Computed values

| compound | space group | method | hyperbolic window width ΔE [eV] | chroma √(a*² + b*²) | L* | CIELAB a* | color coordinate b* | smallest principal plasma frequency ħω_p [eV] |
|---|---|---|---|---|---|---|---|---|
| BiSc3Te2 | Immm | r²SCAN+D4 | 0.00 | 6 | 63 | 1 | -6 | 3.91 |
| Sc5Sb4S | I4/mmm | DFT (r2SCAN) | 0.00 | 1 | 71 | 0.00 | 1 | 1.97 |
| Y2CuGe4 | Amm2 | r²SCAN+rVV10 | 0.00 | 4 | 79 | -1 | 4 | 2.40 |
| Sc3Tc | P63/mmc | DFT (r2SCAN) | 0.00 | 2 | 81.7 | 2 | 0.0 | 3.11 |